Fe6Ga2Al (C2/m); r2SCAN; ΔHf -0.13 eV per atom
Hg2GeSiAs4 (I-4); HSEsol; theoretical Eg (direct) 0.16 eV; calculated density 6.95 g/cm³; energy relative to competing phases 7 meV/atom
RuSn (P213), (100) surface; r2SCAN; workfunction 4.50 eV
BaCuSn2 (Cmcm); the RPA on the rivals' mixture (on r2SCAN's orbitals); energy above the mixture of competing phases (RPA) -10 meV/atom
Mg2PdAg (P4/mmm); r2SCAN; magnetic moment per atom 0.00 μB per atom
Ni3Fe2(SeO3)6·2H2O (P-1); r2SCAN+U+rVV10; B0 53 GPa
Sr(SH)I (P21/m); r2SCAN+rVV10; G 10 GPa; E 28 GPa
ordered Ge0.5Si0.5O2 (C2221); AFQMC on cohesion (against r2SCAN); cohesive energy correction ΔE_coh from AFQMC 0.02 eV per atom